| Formula | Case | Method | Remark | Free-surface segregation energy from its most stable form, off the lattice sites beside an empty Cu site, in bulk CuAl2 (negative if bound) (solute on the CuAl2 fracture surface) [eV] |
|---|---|---|---|---|
| S_Cu substitutional defect at the coincidence interface of θ-CuAl$_2$(001) terminated by Al and two graphene layers | 1 solute per 1.08 nm², 3:20 surface-cell coincidence, twist 15°, graphene strain 3.5% and -0.4% | r2SCAN+rVV10 | not checked against measurements; an idealized interface, with no sites tried inside the graphene | -2.10 |